Sr2Cu2HfS5 in C2/m by DFT-r2SCAN => calculated bandgap 0.40 eV
BaLa2F8 in P-1, NSP calculation by PBE0 => calculated bandgap 10.21 eV
Cu2ZnSnSe2S2 in C2 by DFT-HSE06 => calculated bandgap 0.88 eV
CsSbTeO6 in Imma by DFT-HSE06 => calculated bandgap 2.62 eV
Sr3In2(PO4)4 in P2_1/c by DFT-HSE06 => calculated bandgap 5.89 eV
NaCu2NbS4 in Pc, NSP calculation by DFT-r2SCAN => calculated bandgap 1.87 eV
ZnSnC8O8N12H20Cl4 in P-1 by an optimally tuned hybrid with spin-orbit coupling => calculated bandgap 6.21 eV
SrGa2O(BO3)2 in R-3c by DFT-HSE06 => calculated bandgap 5.75 eV
TiSn7O16 in Pmmm by DFT-HSE06 => calculated bandgap 3.44 eV
PbSe in Cmcm by DD-RSH-CAM with spin-orbit coupling => calculated bandgap 0.85 eV; vs experiment: PbSe (phase not stated): band gap 0.26 eV (298 K, direct, at L, optical absorption)
Cu4SnGe in Cmcm by DFT-r2SCAN => calculated bandgap 0.00 eV
Bi4Te5S in R-3m by DFT-HSE06 => calculated bandgap 0.60 eV